Computed values

monoclinic Au₃Cl₃Cs₃KRb₂ (space group Cm) was studied in optB88-vdW (remark: doubtful: it includes the strain energy of another functional's geometry), where its energy of mixing from CsRbAuCl and CsKAuCl in the R3m structure equals 0.776 meV/atom.